DFT results

NaKGe7 in P3m1, trigonal by PET-OMat-S (machine-learned potential) -> bulk modulus 38 GPa
Ta3MoSe8 in Immm, at 20 GPa by r2SCAN -> DOS within ~0.4 eV of E_F 0.514 states/eV per atom